First-principles data

## BSSb [R3̄m], on the lattice of SbBSe
r2SCAN+rVV10 results
DOS within ~0.2 eV of EF: 0.131 states/eV per atom

## Zr-Ni-Cu compound Zr₃Ni₂Cu [Cmmm]
SevenNet-l3i5 (machine-learned potential) results
cell volume per atom: 16.8 A^3/atom

## Sc2NbAs3 [I4/mmm]
DFT (r2SCAN) results
cell volume per atom: 19.5 A^3/atom

## Co-Ni compound CoNi₂ [P3̄m1]
DFT-PBEsol results
remark: without LO-TO splitting
maximum zone-center phonon frequency (no LO-TO splitting): 281 cm-1